[HISS] wurtzite AlN (P63mc, No. 186), substitutional Sb on the N site (SbN), spin magnetic moments of 2 and 1 μB in charge states +2 and +1, respectively (remark: the spin is unsure; such values missed their lab check): E_rel (q = +2, from the q = +1 geometry) = 0.69 eV, Huang–Rhys factor for lattice relaxation after the charge-state change +1 → +2, evaluated in charge state +2 = 12, accepting-mode phonon energy ħΩ for charge state +2, along the +2/+1 configuration coordinate = 48 meV, E_rel (q = +1, from the q = +2 geometry) = 0.73 eV, Huang–Rhys factor for lattice relaxation after the charge-state change +2 → +1, evaluated in charge state +1 = 12, accepting-mode phonon energy ħΩ for charge state +1, along the +2/+1 configuration coordinate = 50 meV
[HISS] diamond cubic Si (Fd-3m), Sb on Si's site next to interstitial Si, net spin 0 μB at charge +3 and 1 μB at charge +2, in a metastable form at charge +2 (remark: the pair isn't bound at some charges; such values missed their lab check): E_rel (q = +3, from the q = +2 geometry) = 0.38 eV, Huang–Rhys factor for lattice relaxation after the charge-state change +2 → +3, evaluated in charge state +3 = 19, accepting-mode phonon energy ħΩ for charge state +3, along the +3/+2 configuration coordinate = 20 meV, E_rel (q = +2, from the q = +3 geometry) = 0.25 eV, Huang–Rhys factor for lattice relaxation after the charge-state change +3 → +2, evaluated in charge state +2 = 12, accepting-mode phonon energy ħΩ for charge state +2, along the +3/+2 configuration coordinate = 21 meV
[HISS] hexagonal GaN, Mn–vacancy defect pair (MnGa–VN), M_tot = 4 μ_B at q = +1, M_tot = 5 μ_B at q = 0, metastable state at q = +1 (remark: such values missed their lab check): E_rel (q = +1, from the q = 0 geometry) = 0.49 eV, Huang–Rhys factor for lattice relaxation after the charge-state change 0 → +1, evaluated in charge state +1 = 12, accepting-mode phonon energy ħΩ for charge state +1, along the +1/0 configuration coordinate = 33 meV, E_rel (q = 0, from the q = +1 geometry) = 0.85 eV, Huang–Rhys factor for lattice relaxation after the charge-state change +1 → 0, evaluated in charge state 0 = 22, accepting-mode phonon energy ħΩ for charge state 0, along the +1/0 configuration coordinate = 35 meV
[HISS] HfO2 (Pca21, No. 29), substitutional Sc on the Hf site (ScHf), spin magnetic moments of 1 and 0 μB in charge states 0 and -1, respectively (remark: the same atoms are lower as another defect; such values missed their lab check): E_rel (q = 0, from the q = -1 geometry) = 1.36 eV, Huang–Rhys factor for lattice relaxation after the charge-state change -1 → 0, evaluated in charge state 0 = 39, accepting-mode phonon energy ħΩ for charge state 0, along the 0/-1 configuration coordinate = 30 meV, E_rel (q = -1, from the q = 0 geometry) = 1.44 eV, Huang–Rhys factor for lattice relaxation after the charge-state change 0 → -1, evaluated in charge state -1 = 39, accepting-mode phonon energy ħΩ for charge state -1, along the 0/-1 configuration coordinate = 32 meV
[DFT-HSE06] beta-Ga2O3 (C2/m, No. 12), substitutional Au on the Ga site (AuGa), on Ga bonded to 6 O at 2.00 Å on average, magnetization 0 μB per cell at charge 0 and 1 μB per cell at charge -1 (remark: such values missed their lab check): E_rel (q = 0, from the q = -1 geometry) = 1.33 eV, Huang–Rhys factor for lattice relaxation after the charge-state change -1 → 0, evaluated in charge state 0 = 29, accepting-mode phonon energy ħΩ for charge state 0, along the 0/-1 configuration coordinate = 41 meV, E_rel (q = -1, from the q = 0 geometry) = 1.39 eV, Huang–Rhys factor for lattice relaxation after the charge-state change 0 → -1, evaluated in charge state -1 = 35, accepting-mode phonon energy ħΩ for charge state -1, along the 0/-1 configuration coordinate = 35 meV
[DFT-r2SCAN] ordered Hf0.5Zr0.5O2 (Pc, No. 7), Al–H defect pair (Al_Zr–H_i), spin magnetic moments of 0 and 1 μB in charge states 0 and -1, respectively (remark: one charge is never the lowest (negative U); one charge would lose its carrier to a band; such values missed their lab check): E_rel (q = 0, from the q = -1 geometry) = 0.97 eV, Huang–Rhys factor for lattice relaxation after the charge-state change -1 → 0, evaluated in charge state 0 = 23, accepting-mode phonon energy ħΩ for charge state 0, along the 0/-1 configuration coordinate = 35 meV, accepting-mode phonon energy ħΩ for charge state -1, along the 0/-1 configuration coordinate = 30 meV